Computed values

compound & case & theory & remark & molecular ΔE_ads (negative for binding) [eV] \\
\hline
amorphous Al2O3 with 7.2 OH per nm² & MoCl5 adsorbed on a full inhibitor layer of aniline (bound by aniline + OH* → C6H6N* + H2O; 4.5 per nm²), 1.11 nm² cell & optB88-vdW//r2SCAN+rVV10 & not checked against measurements; one patch of a glass that a learned potential made; the slab has a lower form & -0.75 \\
W (110), bare & tricarbonyl(cycloheptatriene)molybdenum adsorbed, 1.13 nm² cell & RPBE//r2SCAN+rVV10 & not checked against measurements; the adsorbed molecule has a nearly broken bond & -2.81 \\
amorphous Si₃N₄ with 4.3 NH₂ and 4.3 NH per 100 Å² of surface & tetrakis(tert-butoxo)hafnium adsorbed, 2.33 nm² cell & HSE06-D3(BJ)//r2SCAN+rVV10 & not checked against measurements; one patch of a glass that a learned potential made; the slab has a lower form & -1.54 \\
bare Mo(110) & bis(ethylcyclopentadienyl)ruthenium adsorbed on a full inhibitor layer of pyridine (bound by pyridine → C5H4N* + ½ H2; 4.6 per nm²), 1.54 nm² cell & rev-vdW-DF2//r2SCAN+rVV10 & not checked against measurements & -0.66 \\
bare TiN(100) surface & butylamine adsorbed, 1.16 nm² cell & optB88-vdW//r2SCAN+rVV10 & not checked against measurements & -1.32 \\
amorphous SiO2 with 4.1 OH per nm² & tricarbonyl(1,3-cyclohexadiene)ruthenium adsorbed on a full inhibitor layer of butylphosphonic acid (bound by BuPO3H2 + OH* → PC4H10O3* + H2O; 3.4 per nm²), less one molecule per cell,, 1.45 nm² cell & r2SCAN+rVV10 & not checked against measurements; one patch of a glass that a learned potential made; the slab has a lower form & -0.84 \\
bare Cu(111) & tricarbonyl(2,3-dimethylbutadiene)ruthenium adsorbed on a full inhibitor layer of aniline (bound by aniline → C6H6N* + ½ H2; 5.4 per nm²), 1.48 nm² cell & rev-vdW-DF2//r2SCAN+rVV10 & not checked against measurements & -0.42 \\
a-TiO₂ with an OH site density of 4.1 sites/nm² & MoO2Cl2 adsorbed on a full inhibitor layer of (dimethylamino)trimethylsilane (bound by SiMe3(NMe2) + H* → SiC3H9* + C2H7N; 3.4 per nm²), 1.46 nm² cell & r2SCAN+rVV10 & not checked against measurements; one patch of a glass that a learned potential made & -0.46 \\
Ru (0001), bare & tricarbonyl(1,3-cyclohexadiene)ruthenium adsorbed on a full inhibitor layer of aniline (bound by aniline → C6H6N* + ½ H2; 1.9 per nm²), 1.57 nm² cell & rev-vdW-DF2//r2SCAN+rVV10 & not checked against measurements & -0.74 \\
a-HfO₂ with an OH site density of 6.7 sites/nm² & tetrakis(dimethylamido)hafnium adsorbed on a full inhibitor layer of butylphosphonic acid (bound by BuPO3H2 + OH* → PC4H10O3* + H2O; 3.3 per nm²), 1.19 nm² cell & r2SCAN+rVV10 & not checked against measurements; one patch of a glass that a learned potential made & -0.78 \\
amorphous MoO₃ slab with a surface OH density of 4.1 per nm², modeling the native oxide on molybdenum & MoO2Br2 adsorbed, 1.46 nm² cell & rev-vdW-DF2//r2SCAN+rVV10 & not checked against measurements; one patch of a glass that a learned potential made & -0.80 \\
non-crystalline RuO₂ skin on Ru(0001) carrying 3.8 OH groups per nm² (native oxide of ruthenium, modelled) & MoCl5 adsorbed on a full inhibitor layer of bis(dimethylamino)dimethylsilane (bound by SiMe2(NMe2)2 + H* → SiC4H12N* + C2H7N; 1.9 per nm²), less one molecule per cell,, 1.57 nm² cell & rev-vdW-DF2//r2SCAN+rVV10 & not checked against measurements; includes a rearrangement of the surface; its electronic state is in doubt; one patch of a glass that a learned potential made & -2.71 \\